Simulation summary

Calculations on AlCl2I adsorbed on Al/Ir-terminated IrAl(110) with optB88-vdW//rev-vdW-DF2 (remark: the same calculation in rev-vdW-DF2 missed its lab check on binding energies) yield an adsorption free energy in the harmonic approximation at 200 °C and 10 Pa of -1.32 eV, an adsorption free energy in the harmonic approximation at 300 °C and 10 Pa of -1.05 eV and an adsorption free energy in the harmonic approximation at 400 °C and 10 Pa of -0.79 eV.
Calculations on the gas-phase ion-pair formation e⁻ + Mg(OH)(OMe) → Mg(OH)⁺ + OCH3⁻ + e⁻ with ωB97M-V//ωB97X-D3(BJ) (remark: not checked against measurements) yield a thermochemical threshold at 0 K of 9.93 eV.
Calculations on the product complex of the gas-phase ligand exchange Ir(acac)(cod) + SiH2Cl2 → Ir(cod)Cl + SiH2ClOC(CH3)(CHC(CH3)(O)) (singlet; acac: acetylacetonate, cod: 1,5-cyclooctadiene) with r2SCAN-D4//ωB97X-D3(BJ) (remark: not checked against measurements) yield an enthalpy at 298 K with respect to the infinitely separated reactants of -36.4 kJ mol⁻¹.
With B2GP-PLYP-D3(BJ)//ωB97X-D3(BJ), we obtain for gaseous Co(CO)2(NO)(OH2) (name: aquadicarbonyl(nitrosyl)cobalt) (remark: not checked against measurements; not a one-electron transition, so may not be a spectrum's first strong band) an electron affinity (vertical) of 0.27 eV.
With DD-PBE0 + transition-state theory with r2SCAN prefactors, we obtain for H at an interstitial site in amorphous In-Ga oxide (In:Ga = 1:1 at. ratio) (S4 (180-atom structural model)) (remark: a learned potential made the glass; the activation energy is too high, to judge by measurements) an activation energy for defect diffusion (charge +1, 100–400 °C) of 1.33 eV and a log10 of the pre-exponential factor of the diffusion coefficient in cm²/s, q = +1, from 100 to 400 °C of -1.0.
Calculations on the recoil ejection of SiH from the surface of H-modified Si(100) (5.1 H atoms/nm² added to the clean p(2×2) buckled-dimer surface) (recoil group: whole SiH, direction: outward normal, Si-Si bonds to surface: 3, depth of group's Si below highest atom: 1.39 Å, cell: 1.18 nm², temperature: 0 K) with r2SCAN molecular dynamics (remark: not checked against measurements) yield an outward E_kin of SiH after escape (estimate for 9.696 eV recoil) of 0.47 eV and an outward E_kin of SiH after escape (estimate for 10.06 eV recoil) of 1.28 eV.
With PBE0-D3(BJ)//ωB97X-D3(BJ), we obtain for the gas-phase dissociation LaHEt2 → LaHEt + C2H5 (remark: not checked against measurements) a bond strength (BDE, 0 K) of 2.59 eV.
Calculations on an O atom (bonded to 4 In; 2.67 Å from the defect) at an O vacancy holding one H (charge +1; as H on metal; the missing O was bonded to 4 In; nearest metals In at 2.0 Å, In at 2.4 Å, In at 2.5 Å, In at 2.6 Å and In at 3.2 Å) in amorphous In-Ga-O with In:Ga = 3:1 with r2SCAN (remark: such values missed their lab check; a learned potential made the glass) yield a ¹⁷O quadrupolar coupling constant C_Q of -2.90 MHz and an electric-field-gradient (EFG) asymmetry η of 0.70.
Calculations on an O atom (bonded to 2 In and 1 Ga at 1.91 to 2.10 Å) in InGaZnO4 in the amorphous phase (quenched structure 1, no defects) with r2SCAN with semicore states (remark: such values missed their lab check; a learned potential made the glass) yield a ¹⁷O quadrupolar coupling constant C_Q of 4.96 MHz.
Calculations on the removal of one surface atom as Al(g) on O-covered Al(111) at a coverage of 10.9 O atoms/nm², starting from the clean surface (A = 0.83 nm² per surface cell) with RPBE//r2SCAN+rVV10 (remark: not checked against measurements; an upper bound) yield a minimum removal energy over the sites sampled, any ligands coming from the surface of 4.66 eV.
Calculations on H at an interstitial site in amorphous Ga-Zn oxide (Ga:Zn = 1:1 at. ratio) (S2 (162-atom structural model)) with HSE06 + transition-state theory with r2SCAN prefactors (remark: a learned potential made the glass; the activation energy is too high, to judge by measurements) yield a log10 of the defect diffusion coefficient in cm²/s at 100 °C, with the Fermi level at the CBM and trapping at charge -1 of -16.6, a log10 of the defect diffusion coefficient in cm²/s at 200 °C, with the Fermi level at the CBM and trapping at charge -1 of -13.4, a log10 of the defect diffusion coefficient in cm²/s at 300 °C, with the Fermi level at the CBM and trapping at charge -1 of -11.4 and a log10 of the defect diffusion coefficient in cm²/s at 400 °C, with the Fermi level at the CBM and trapping at charge -1 of -9.9.
Calculations on an O atom (bonded to 3 Ga at 1.86 to 1.94 Å) in amorphous In-Ga-Zn oxide (In:Ga:Zn = 4:2:3) (defect-free, quenched sample 3) with r2SCAN (remark: such values missed their lab check; a learned potential made the glass) yield a ¹⁷O quadrupolar coupling constant C_Q of 4.38 MHz and an electric-field-gradient (EFG) asymmetry η of 0.28.
Calculations on Sr2TiO4:Zr (Ruddlesden-Popper structure, 1 Zr in place of Ti per 4 f.u.) (stress-free, space group P4/m, the ideal Ruddlesden-Popper cell's axes a ≤ b, single domain at 0 K and fixed strain) with r2SCAN+rVV10 with PBEsol's Born charges and ε∞ (remark: this method missed its lab check) yield a b-axis large-signal dielectric constant κ for a ±1 MV/cm field swing of 73.8, a b-axis polarisation at 1 MV/cm relative to zero field of 6.45 μC/cm2 and a stored energy density U under an electric field of 1 MV/cm along b of 2.98 J/cm³.
Calculations on CO adsorbed on the Ir(211) surface with detailed balance with unit sticking on r2SCAN+rVV10//rev-vdW-DF2 (remark: the same calculation in rev-vdW-DF2 missed its lab check on binding energies) yield a log10 of the thermal desorption rate constant k_des in s⁻¹ at 200 °C of -12.5, a log10 of the thermal desorption rate constant k_des in s⁻¹ at 300 °C of -7.6 and a log10 of the thermal desorption rate constant k_des in s⁻¹ at 400 °C of -4.2.
With transition-state theory on CCSD(T)//PBE0-D3(BJ), we obtain for the gas-phase reaction MoBr5 + SiH4 → MoHBr4 + SiH3Br (remark: not checked against measurements) a log10 of the pseudo-first-order rate coefficient (s⁻¹) at 200 °C under 100 Pa of the co-reactant of -3.5, a log10 of the pseudo-first-order rate coefficient (s⁻¹) at 300 °C under 100 Pa of the co-reactant of -2.5 and a log10 of the pseudo-first-order rate coefficient (s⁻¹) at 400 °C under 100 Pa of the co-reactant of -1.8.
Calculations on H interstitial defect in the vicinity of the nitrided SiO2/4H-SiC{0001} polar-face interface (1.0 Å into the amorphous SiO2 from interface 2, the C face, (000-1), of 4H-SiC against nitrided SiO2, bonded to 1 O at charge +1, bonded to 1 O at charge -1) with HISS (remark: one site in one model; the H stays a proton, with its electrons on the stack's own atoms; the same calculation in HSE06 missed its lab check) yield an ε(+1/0) − E_VBM, 4H-SiC of 0.76 eV and an ε(0/-1) − E_VBM, 4H-SiC of 1.83 eV.